DFT results

According to r²SCAN+U, the lanthanum lutetium vanadium oxide LaLuV2O6 (Pmn21) has a calculated direct gap E_g^dir of 1.41 eV.
At the DFT-HSE06 level, cubic double perovskite Sr2AlTaO6 shows a magnetization M of 0.00 μB/atom.